Computed values

Formula; Space group; System; Method; Result
AgPbSeF; P4/nmm; (100) surface, 4.1 Å film; PBEsol; ionisation energy 4.71 eV
tetragonal Nb5IrRh4; P4/mmm; -; EV93; near-Fermi-level density of states (DOS, window half-width ≈ 0.2 eV) 0.837 states/eV per atom
tetragonal RbKCdO2(110) slab; I4mm; slab thickness = 5.6 Å; SOGGA; electron affinity 2.01 eV
orthorhombic HfRuSi(010) slab; Pnma; slab thickness = 4.0 Å; HSE06; calculated E_gap 0.00 eV